Calculated properties

[r²SCAN] V_N near the SiO2/Si3N4 interface, 5.0 Å from interface 2 in a-Si3N4, coordinated by 3 Si (remark: one site in one model; a metastable level in HSE06; the glass itself may hold the carrier; the same calculation in HSE06 missed its lab check): defect level (0/-1) above EV of a-Si3N4 = 0.31 eV